Simulation summary

MgCuBi (P4/nmm) / PBE+D4 (remark: doubtful: the cell isn't fully relaxed) / DOS within ~0.2 eV of E_F: 0.243 states/eV per atom
cubic TaTiW2 (F-43m) / PBEsol / DOS within ~0.2 eV of E_F: 1.088 states/eV per atom / mean magnitude of the group velocity on the Fermi surface: 5.441 10⁵ m/s / shear modulus (VRH average): 81.34 GPa / VRH-averaged elastic modulus E: 218.9 GPa / second-order elastic constant C11: 347.0 GPa / second-order elastic constant C12: 180.7 GPa
Hf3MoN4 (Imm2) / TPSS / DOS within ~0.2 eV of E_F: 0.349 states/eV per atom
orthorhombic WAsBi (Pmn2_1) / PW91 / DOS within ~0.2 eV of E_F: 0.547 states/eV per atom